At the PBEsol level, triclinic K4NiP2S8 [#2] shows a lowest q = 0 optical phonon frequency ν_opt (minus sign if imaginary) of 35.81 cm-1.
At the r2SCAN level, tetragonal TiRhCu2 [#139] (remark: doubtful: differences from other cells or methods may come from unequal k-meshes, smearings or other settings) shows a lowest q = 0 optical phonon frequency ν_opt (minus sign if imaginary) of 160.9 cm-1.
At the vdW-DF-cx level, monoclinic Ca2ZrSnN4 [#10] shows an average volume per atom of 13 Å³/atom.
According to MS0, CsKNa2Se2 [P4mm] has a ΔEf of -1.2 eV per atom.
At the WC level, tetragonal Cu5AuIn2 [#139] shows a density of states within about 0.2 eV of the Fermi energy of 0.275 states/eV per atom.
According to PBEsol, tetragonal Hf2Ni2GaSb [#122] has a Debye temperature derived from elastic moduli of 359.4 K.
At the LAK level, Cd3SSe2 [P3m1] shows a calculated energy gap of 1.4 eV.
According to PBEsol, AgNaSn2Br6 [R3] has a Debye temperature derived from elastic moduli of 99.51 K.
According to r2SCAN, tetragonal ordered BeS0.5Se0.5 [#115] (at 2 GPa) (remark: without LO-TO splitting) has an ω_max(Γ) of 645 cm-1.
At the GFN1-xTB (tight binding) level, rhombohedral ordered In0.2Al0.8As0.8P0.2 [#160] shows an average volume per atom of 22 Å³/atom.
At the vdW-DF2 level, ZnY2ScN [P4/mmm] shows an average volume per atom of 21 Å³/atom.
At the r2SCAN level, monoclinic Hf2ZrSe6 [#8] shows an average volume per atom of 26 Å³/atom.